r²SCAN+rVV10 predicts that Fm$\bar{3}$m NaI(110)/F$\bar{4}$3m TmNiSb(110), lattice match 2 has a work of separation W$_{sep}$ of 1.17 J/m2, a shortest interatomic distance across the interface of 2.78 Å and a dipole potential step across the interface of -1.08 eV.
r²SCAN+rVV10 gives Fm$\bar{3}$m SrSe(100)/Pmn2$_{1}$ Cu$_{3}$AsS$_{4}$(110) a work of separation W$_{sep}$ of 0.372 J/m2, a shortest interatomic distance across the interface of 2.47 Å and a dipole potential step across the interface of -0.908 eV.
r²SCAN+rVV10 gives P4$_{2}$/mnm MgF$_{2}$(100)/P4$_{2}$/mnm MgTa$_{2}$O$_{6}$(100) a work of separation W$_{sep}$ of 2.23 J/m2, a shortest interatomic distance across the interface of 1.99 Å and a dipole potential step across the interface of 0.154 eV.
r²SCAN+rVV10 gives Fm$\bar{3}$m YH$_{2}$(111)/Fm$\bar{3}$m Pt(111) a work of separation W$_{sep}$ of 3.67 J/m2, a shortest interatomic distance across the interface of 1.69 Å and a work function difference (YH$_{2}$ minus Pt) of -2.96 eV.
r²SCAN+rVV10 predicts that I$\bar{4}$2d AgInTe$_{2}$(110)/Fm$\bar{3}$m PbTe(110), lattice match 2 has a work of separation W$_{sep}$ of 0.703 J/m2, a shortest interatomic distance across the interface of 2.81 Å and a dipole potential step across the interface of 0.388 eV.
r²SCAN+rVV10 gives W(110) on top of Y$_{2}$SiO$_{5}$($\bar{1}$11) (X2 oxyorthosilicate structure) (remark: this method failed a lab check: a work of adhesion's change between two substrates) a work of separation W$_{sep}$ of 1.42 J/m2, an effective work of adhesion min(W$_{sep}$, 2γ_metal) of 1.42 J/m2 and a contact angle (CA) of 130 °.
r²SCAN+rVV10 gives Pm$\bar{3}$m SrTiO$_{3}$(100)/P$\bar{4}$m2 Ga$_{2}$AsP(001) [zincblende (100)], lattice match 3 a work of separation W$_{sep}$ of 1.40 J/m2, a shortest interatomic distance across the interface of 1.87 Å and a dipole potential step across the interface of -0.356 eV.
r²SCAN+rVV10 gives Fd-3m ZnAl2O4(110) on P4mm BaTiO3(110), fit 2 a work of separation W$_{sep}$ of 2.83 J/m2, a shortest interatomic distance across the interface of 1.82 Å and a dipole potential step across the interface of 1.44 eV.
r²SCAN+rVV10 gives Pm$\bar{3}$m ScF$_{3}$(110)/Fd$\bar{3}$m ZnGa$_{2}$O$_{4}$(110), lattice match 2 a work of separation W$_{sep}$ of 1.76 J/m2, a shortest interatomic distance across the interface of 1.95 Å and a dipole potential step across the interface of 1.40 eV.
r²SCAN+rVV10 predicts that F-43m BeS(110) on F-43m BAs(110) has a work of separation W$_{sep}$ of 2.14 J/m2, a shortest interatomic distance across the interface of 1.97 Å and a dipole potential step across the interface of -0.948 eV.
r²SCAN+rVV10 predicts that Fm-3m SrF2(111) on C2/m MnPS3(001) has a work of separation W$_{sep}$ of 0.220 J/m2, a shortest interatomic distance across the interface of 3.00 Å and a dipole potential step across the interface of -0.113 eV.
r²SCAN+rVV10 gives Cmcm NaAlF$_{4}$(010)/I4$_{1}$/amd TiO$_{2}$(101) a work of separation W$_{sep}$ of 0.410 J/m2, a shortest interatomic distance across the interface of 2.35 Å and a dipole potential step across the interface of 0.150 eV.
r²SCAN+rVV10 predicts that Fm-3m BaS(100) on Fm-3m SnTe(100) has a work of separation W$_{sep}$ of 0.613 J/m2, a shortest interatomic distance across the interface of 3.17 Å and a dipole potential step across the interface of -1.62 eV.
r²SCAN+rVV10 gives Fm-3m CdF2(110) on Ia-3 Y2O3(110) a work of separation W$_{sep}$ of 2.24 J/m2, a shortest interatomic distance across the interface of 2.16 Å and a dipole potential step across the interface of 0.770 eV.
r²SCAN+rVV10 predicts that I4/mmm HfH$_{2}$(101)/F$\bar{4}$3m BeS(110) (remark: this method failed a lab check: work of separation) has a work of separation W$_{sep}$ of 0.752 J/m2.
r²SCAN+rVV10 gives C2/m HgCdO2(11-1) on P21/m Zn3Mo2O9(001) a work of separation W$_{sep}$ of 0.873 J/m2, a shortest interatomic distance across the interface of 1.97 Å and a dipole potential step across the interface of -0.699 eV.